Computed values

Compound, Symmetry, Case, Functional, Remark, Electron work function [eV]
Nb4W5, I4/mmm, "(100) slab, 9.6-Å-thick slab", DFT-LDA, -, 3.65
NbWPd2Si2, P21/m, "(010) slab, 7.4-Å-thick slab", TM, -, 4.56
Pd6Zn2B, -, "slab cut parallel to the (111) plane, ~9 Å thick, indexed on the ordered crystal's axes, outermost Pd replaced by Pt", v2-sregTM, -, 5.40
RuIn3, P42/mnm, "(100) slab, 7.0-Å-thick slab", r2SCAN meta-GGA, doubtful, 4.05
LiZrPtGa, F-43m, "(110) slab, 11.1-Å-thick slab", r2SCAN+rVV10, -, 3.30
Ta2Nb5, R-3m, "(0001) slab, 13.3-Å-thick slab", r2SCAN+SOC, -, 3.89
Pt3O4, Pm-3n, "(111) surface, 6.4 Å film", r2SCAN meta-GGA, -, 5.60
GaGe2Bi, -, "slab cut parallel to the (110) plane, ~8 Å thick", DFT-LDA, -, 4.37
ordered TiNiGe0.5Si0.5, Pmc21, "(010) slab, 7.0-Å-thick slab", DFT (PBEsol), -, 4.07
Nb4N5, I4/m, "(100) slab, 6.8-Å-thick slab", HSE06 hybrid DFT, -, 2.84
AuAg2In, I-4m2, "(100) slab, 8.3-Å-thick slab", r2SCAN+rVV10+SOC, doubtful, 4.36
Ta3CSe3, R-3, "sheet, 1 layer", rVV10, -, 4.84
CrIr, Pmma, "(100) slab, 8.3-Å-thick slab", r2SCAN meta-GGA, -, 5.01
Nb3MoRu2, -, "slab cut parallel to the (010) plane, ≈13-Å-thick layer, film plane {110} in the underlying cubic frame, outermost Ru exchanged for Ni", BLYP, -, 3.24
Hf5Ru6Sn, Immm, "(001) slab, 13.6-Å-thick slab", N12, -, 4.10
La2SbSe, -, "(11-20) film, about 9 Å thick ({110} on the underlying cubic axes)", r2SCAN meta-GGA, -, 3.05
UIrSi3, I4mm, "(100) slab, 4.1-Å-thick slab", DFT (PBEsol), -, 4.52
Au2Cu2SnBi, I4mm, "(100) slab, 6.3-Å-thick slab", HSE06 hybrid DFT, -, 4.39
SrCa2Al, P4mm, "(110) slab, 10.9-Å-thick slab", HSE06 hybrid DFT, -, 2.75
Ba2IrO4, I4/mmm, "(001) slab, 13.2-Å-thick slab", DFT-LDA, -, 2.43
TaSn2, P6422, "(0001) slab, 7.4-Å-thick slab", r2SCAN meta-GGA, -, 4.25
Ca2Pd2In3, -, "(110) film, about 8 Å thick (on the ordered crystal's own axes), with Sr for the outermost Ca", DFT (PBEsol), -, 2.77
Y3Pt2Ni, -, "slab cut parallel to the (110) plane, ≈12-Å-thick layer, film plane {110} in the underlying cubic frame, outermost Pt exchanged for Co", SG4, -, 3.21
Ca3MgIn4, P4/mmm, "(110) slab, 7.9-Å-thick slab", HSEsol, doubtful: the cell's symmetry or starting geometry may have kept it from a lower structure, 3.54
Ca3La4, -, "(101) film, about 11 Å thick ({771} on the underlying cubic axes)", DFT (PBEsol), -, 2.90
Fe2CoPt3, Cmmm, "(010) slab, 17.0-Å-thick slab", DFT (PBEsol), -, 5.05
La2PdGa, P4/mmm, "(110) surface, 12.9 Å film", TASK, -, 2.06
TiPdP, -, "slab cut parallel to the (001) plane, ~11 Å thick, indexed on the ordered crystal's axes, outermost Ti replaced by Zr", DFT (PBEsol), -, 3.53
Hf2CoSn, P21/m, "(100) slab, 10.9-Å-thick slab", r2SCAN meta-GGA, -, 4.33
Ti3Au5, P4/mmm, "(110) slab, 9.6-Å-thick slab", r2SCAN meta-GGA, doubtful, 4.56
CoPtNi3, I4mm, "(110) slab, 3.6-Å-thick slab", HISS, doubtful, 4.85
tetragonal VIr, -, "(101) slab, 13.1-Å-thick slab", r2SCAN meta-GGA, -, 4.54